Simulation summary

When the reaction O-H* + HfCp(NMe2)3 → O-Hf(NMe2)3* + CpH (HfCp(NMe2)3 = (cyclopentadienyl)tris(dimethylamido)hafnium) on OH-terminated monoclinic HfO2(-111) (2.3 terminal and 2.3 bridging OH nm⁻²) (A = 1.31 nm², P = 10 Pa) is calculated with transition-state theory on optB88-vdW//r2SCAN+rVV10 (remark: r2SCAN+rVV10 missed its lab check on sticking probabilities; a lower path may exist; with estimated vibrations), the decadic logarithm of the rate coefficient in s⁻¹ for reaction out of the adsorbed state at 250 °C is 6.0.

When the reaction Ru(cymene)(chd·H)* + H2 → RuH(cymene)* + chd·H2 on amorphous SiO2 with 4.1 OH/nm² after O-H* + Ru(cymene)(chd) → O-Ru(cymene)(chd·H)* (A = 1.45 nm², P = 10 Pa) is calculated with transition-state theory on rev-vdW-DF2//r2SCAN+rVV10 (remark: not checked against measurements; a higher saddle may lie on the way; a lower path may exist; a structure isn't fully relaxed; one patch of a glass that a learned potential made; the precursor's own reaction is doubtful; the slab has a lower form; with estimated vibrations), the decadic logarithm of the rate coefficient in s⁻¹ for reaction out of the adsorbed state at 250 °C is -2.7.